Computed values

Crystal	Space group	Case	Functional	Result
Ba2Zr3S8	C2/m	neutral S monovacancy (VS)	r2SCAN+rVV10	net magnetic moment of the vacancy supercell relative to the pristine supercell 0.00 μB
GdRu2Si	Cmcm	-	r²SCAN	theoretical density 8.94 g cm⁻³; decomposition energy (negative if stable) 40 meV/atom; E_coh per atom 5.96 eV atom⁻¹; density of states at the Fermi energy 0.48 per eV per atom